Calculated properties

Fe atom occupying the B lattice site of a freestanding h-BN single layer was studied in rev-vdW-DF2 (remark: such values missed their lab check), where its (+1/0) defect level above the top of the valence band equals 0.17 eV, its (+1/0) transition level referenced to vacuum equals -5.80 eV, its (0/-1) defect level above the top of the valence band equals 3.04 eV and its (0/-1) transition level referenced to vacuum equals -2.94 eV.
An As atom occupying a Si lattice site next to a C atom occupying an O lattice site in low quartz (silica) (net spin 0 μB at charge +1 and 1 μB at charge 0) was studied in DD-r2SCAN (remark: it has rearranged away from the named sites; the same atoms are lower as another defect), where its (+1/0) defect level above the top of the valence band equals 4.48 eV and its (+1/0) defect level below the bottom of the conduction band equals 6.10 eV.
Within DD-RSH-CAM, Sb on Se's site in Ge4Se3S in P-1 (an ordered alloy, on the 2i site with 3 Ge neighbours at a mean 2.57 Å) (remark: may be too deep; this method missed its lab check) is found to have a (0/-1) defect level above the top of the valence band of 0.38 eV and a (0/-1) defect level below the bottom of the conduction band of 1.03 eV.
An Y atom occupying a Zr lattice site next to an interstitial H atom in HZO in Pc, No. 7 (net spin 0 μB at charge 0 and 1 μB at charge -1) was studied in HISS (remark: one charge is never the lowest (negative U); the host itself traps this carrier about as well; this method missed its lab check), where its (0/-1) defect level above the top of the valence band equals 6.17 eV and its (0/-1) defect level below the bottom of the conduction band equals 0.33 eV.
An Al atom occupying a Mg lattice site next to a Mg vacancy in magnesium oxide (in its lowest form at each charge) was studied in DD-r2SCAN (remark: not checked against measurements), where its (+1/0) defect level above the top of the valence band equals 1.57 eV, its pressure dependence of the (+1/0) level above EV, d(ET − EV)/dP equals -5 meV/GPa and its pressure coefficient of EC − ε(+1/0) equals 70 meV/GPa.
Within DD-RSH-CAM, Zr on Ga's site in Ga7AlAs8 in F-43m (an ordered alloy, on the 24g site with 4 As neighbours at a mean 2.46 Å) (remark: spin-orbit coupling matters here, and is left out; less sure for a partly filled d or f shell; this method missed its lab check) is found to have a (+1/0) defect level above the top of the valence band of 1.14 eV and a (+1/0) defect level below the bottom of the conduction band of 0.57 eV.
Within DD-r2SCAN, a Mg atom occupying a Zr lattice site next to a Ti atom occupying a Zr lattice site in m-zirconia (in its lowest form at each charge) (remark: not checked against measurements) is found to have a (0/-2) defect level above the top of the valence band of 1.67 eV, a pressure dependence of the (0/-2) level above EV, d(ET − EV)/dP of 8 meV/GPa and a pressure coefficient of EC − ε(0/-2) of -6 meV/GPa.
An interstitial K atom in indium nitride was studied in HSE06 + a hydrogenic model with r2SCAN's band mass (remark: an unsure finite-size correction; a lower state may be missing; this method missed its lab check), where its (+1/0) defect level above the top of the valence band equals 0.68 eV and its (+1/0) defect level below the bottom of the conduction band equals 0.00 eV.
Within r2SCAN with HSE06 band edges + a polaron self-interaction correction, B on Sn's site in Zn2SnO4 in P4122 (remark: the host's gap may be too narrow; the carriers probably lie mostly on the host's atoms; this method missed its lab check) is found to have a (0/-1) defect level above the top of the valence band of 1.45 eV and a (0/-1) defect level below the bottom of the conduction band of 1.82 eV.
A N atom occupying an O lattice site in anatase titanium dioxide in I41/amd, No. 141 (net spin 1 μB at charge +6 and 0 μB at charge +5, in a metastable form at charge +6) was studied in HISS (remark: it has rearranged away from the named sites; one charge is never the lowest (negative U); an unsure charge correction; the host itself traps this carrier about as well; this method missed its lab check), where its (+6/+5) defect level above the top of the valence band equals 0.99 eV and its (+6/+5) defect level below the bottom of the conduction band equals 3.48 eV.
Within DD-r2SCAN, S on Zn's site in zinc-blende ZnS in F-43m (net spin 0 μB at charge +2 and 1 μB at charge +1) (remark: the spin is unsure) is found to have a (+2/+1) defect level above the top of the valence band of 0.38 eV and a (+2/+1) defect level below the bottom of the conduction band of 3.55 eV.
A N atom occupying a Se lattice site in magnesium zinc selenide (MgZn7Se8) in F-43m, No. 216 (an ordered alloy, on the 16e site with 3 Zn + 1 Mg neighbours at a mean 2.47 Å) was studied in DD-RSH-CAM (remark: a lower state may be missing; a charge may not be stable; this method missed its lab check), where its (+1/0) defect level above the top of the valence band equals 0.22 eV, its (+1/0) defect level below the bottom of the conduction band equals 2.98 eV, its (0/-1) defect level above the top of the valence band equals 0.40 eV and its (0/-1) defect level below the bottom of the conduction band equals 2.80 eV.
A Sn atom occupying a Sb lattice site in Al2SbAs in P-4m2, No. 115 (an ordered alloy) was studied in G0W0@r2SCAN + r2SCAN+rVV10 relaxation energies (remark: not converged with the cell's size; spin-orbit coupling matters here, and is left out; not checked against measurements), where its (+1/0) defect level above the top of the valence band equals 0.19 eV.
An Er atom occupying a B lattice site in cubic boron arsenide was studied in HSE06 hybrid DFT (remark: not converged with the cell's size; 4f levels left out), where its (+1/0) defect level above the top of the valence band equals 0.53 eV and its (+1/0) defect level below the bottom of the conduction band equals 1.30 eV.
An In atom occupying an Al lattice site in alpha-alumina in R-3c, No. 167 (in its lowest form at each charge) was studied in DD-r2SCAN (remark: not checked against measurements), where its (+1/0) defect level above the top of the valence band equals 1.14 eV, its pressure dependence of the (+1/0) level above EV, d(ET − EV)/dP equals -8 meV/GPa and its pressure coefficient of EC − ε(+1/0) equals 59 meV/GPa.
Within HSE06 hybrid DFT, a Pd atom occupying a Sb lattice site in rhombohedral antimony telluride (remark: an unsure finite-size correction; spin-orbit coupling matters here, and is left out; less sure for a partly filled d or f shell; a charge may not be stable; a lower state may be missing; this method missed its lab check) is found to have a (-1/-3) defect level above the top of the valence band of 0.25 eV and a (-1/-3) defect level below the bottom of the conduction band of 0.22 eV.
A Co atom occupying a Sr lattice site in cubic strontium titanate in Pm-3m, No. 221 was studied in r2SCAN with HSE06 band edges (remark: not converged with the cell's size; less sure for a partly filled d or f shell; the host's gap is unsure; this method missed its lab check), where its (+3/+2) defect level above the top of the valence band equals 0.31 eV and its (+3/+2) defect level below the bottom of the conduction band equals 3.02 eV.
A Pd atom occupying a Ge lattice site in cristobalite-like germanium diselenide in I-42d, No. 122 was studied in HSE06 hybrid DFT (remark: less sure for a partly filled d or f shell; the host's gap may be too narrow), where its (0/-1) defect level above the top of the valence band equals 0.82 eV, its (0/-1) defect level below the bottom of the conduction band equals 1.63 eV, its (-1/-2) defect level above the top of the valence band equals 1.58 eV and its (-1/-2) defect level below the bottom of the conduction band equals 0.87 eV.
A Nb atom occupying a Ta lattice site in ferroelectric lithium tantalate was studied in HSE06 hybrid DFT (remark: less sure for a partly filled d or f shell; a charge may not be stable; the host's gap is unsure), where its (-1/-2) defect level above the top of the valence band equals 5.29 eV and its (-1/-2) defect level below the bottom of the conduction band equals 0.14 eV.
Within PBEsol on r2SCAN geometries, an excess V atom in non-crystalline Si3N4 (mean over cells' lowest sites) (remark: not checked against measurements; a learned potential made the glass; the guest binds to a flaw of the glass in some cells) is found to have a (+3/+2) defect level above the top of the valence band of 0.52 eV and a (+2/0) defect level above the top of the valence band of 1.28 eV.
A Si atom occupying an O lattice site in tetragonal perovskite barium titanate (on the 1b site with 2 Ti neighbours at a mean 2.05 Å) was studied in DD-RSH-CAM (remark: the perfect host is probably unstable at 0 K; a lower state may be missing), where its (+2/+1) defect level above the top of the valence band equals 3.71 eV and its (+2/+1) defect level below the bottom of the conduction band equals 0.61 eV.
Within HSE06 hybrid DFT, an Al atom occupying a Si lattice site next to an O vacancy in zircon-type hafnium silicate (in its lowest form at each charge) (remark: the pair may not be bound; not checked against measurements) is found to have a (0/-1) defect level above the top of the valence band of 4.16 eV, a pressure dependence of the (0/-1) level above EV, d(ET − EV)/dP of -4 meV/GPa and a pressure coefficient of EC − ε(0/-1) of 29 meV/GPa.
A Mg atom occupying a Hf lattice site next to a Sn atom occupying a Hf lattice site in monoclinic hafnium oxide (in its lowest form at each charge) was studied in HSE06 hybrid DFT (remark: its two charges lie on unlike sites or axes; not checked against measurements), where its (0/-2) defect level above the top of the valence band equals 1.45 eV, its pressure dependence of the (0/-2) level above EV, d(ET − EV)/dP equals 9 meV/GPa and its pressure coefficient of EC − ε(0/-2) equals -9 meV/GPa.
Substitutional C next to substitutional C in germanium (net spin 0 μB at charge -2 and 1 μB at charge -3, in a metastable form at charge -2) was studied in r2SCAN meta-GGA (remark: the pair isn't bound at some charges; this method missed its lab check), where its (-2/-3) defect level above the top of the valence band equals 0.45 eV and its (-2/-3) defect level below the bottom of the conduction band equals 0.00 eV.
Within DD-r2SCAN, Au on Si's site next to Sb on Si's site in diamond cubic Si in Fd-3m (in its lowest form at each charge) (remark: the spin is unsure) is found to have a (0/-1) defect level above the top of the valence band of 0.74 eV, a pressure dependence of the (0/-1) level above EV, d(ET − EV)/dP of 5 meV/GPa and a pressure coefficient of EC − ε(0/-1) of -22 meV/GPa.
An Au atom occupying a Mg lattice site in magnesium zinc selenide (MgZn3Se4) in P-43m, No. 215 (an ordered alloy) was studied in DD-RSH-CAM (remark: spin-orbit coupling matters here, and is left out; less sure for a partly filled d or f shell; this method missed its lab check), where its (+1/0) defect level above the top of the valence band equals 0.63 eV, its (+1/0) defect level below the bottom of the conduction band equals 2.74 eV, its (0/-1) defect level above the top of the valence band equals 1.17 eV and its (0/-1) defect level below the bottom of the conduction band equals 2.20 eV.
A La atom occupying a Nb lattice site in B-niobium pentoxide was studied in r2SCAN with HSE06 band edges (remark: less sure for a partly filled d or f shell; a charge may not be stable; the host's gap is unsure), where its (+2/+1) defect level above the top of the valence band equals 1.34 eV, its (+2/+1) defect level below the bottom of the conduction band equals 2.72 eV, its (+1/0) defect level above the top of the valence band equals 1.48 eV and its (+1/0) defect level below the bottom of the conduction band equals 2.58 eV.
Within r2SCAN with HSE06 band edges, Ca on Si's site in ZrSiO4 in I41/amd (remark: an unsure finite-size correction; the carriers may be the host's own; a charge may not be stable; the host's gap may be too narrow; the carriers probably lie mostly on the host's atoms) is found to have a (+4/+3) defect level above the top of the valence band of 0.34 eV and a (+4/+3) defect level below the bottom of the conduction band of 6.11 eV.
Within HSE06 hybrid DFT, complex of Te_Se and an adjacent in-plane V_Se in a free-standing 2H-phase WSe2 monolayer (remark: such values missed their lab check) is found to have a (0/-1) defect level above the top of the valence band of 1.68 eV, a (0/-1) defect level below the bottom of the conduction band of 0.40 eV and a (0/-1) transition level referenced to vacuum of -3.80 eV.
Within r2SCAN with HSE06 band edges + a hydrogenic model with r2SCAN's band mass, a Se atom occupying a P lattice site in indium aluminum phosphide (InAlP2) in P-4m2, No. 115 (remark: this method missed its lab check) is found to have a (+1/0) defect level above the top of the valence band of 2.22 eV and a (+1/0) defect level below the bottom of the conduction band of 0.05 eV. Measurements on Al0.5In0.5P (alloy, F-43m) find a defect level below the conduction band of 72 meV (for Se, donor).
Within r2SCAN meta-GGA, interstitial O in amorphous In-Zn oxide (In:Zn = 1:1) (at a site where it rests at charge 0 as a peroxide ion, with O bonded to Zn at 1.96 Å, Zn at 2.09 Å, and O bonded to Zn at 2.06 Å, In at 2.13 Å) (remark: a learned potential made the glass; not checked against measurements, and a related check on crystals missed; one site in one model) is found to have a (0/-2) defect level above the top of the valence band of 0.49 eV.
Within r2SCAN meta-GGA, a F atom occupying an O lattice site in wurtzite beryllium oxide in P63mc, No. 186 (net spin 0 μB at charge +1 and 1 μB at charge 0) (remark: one charge is never the lowest (negative U); this method missed its lab check) is found to have a (+1/0) defect level above the top of the valence band of 7.43 eV and a (+1/0) defect level below the bottom of the conduction band of 1.12 eV.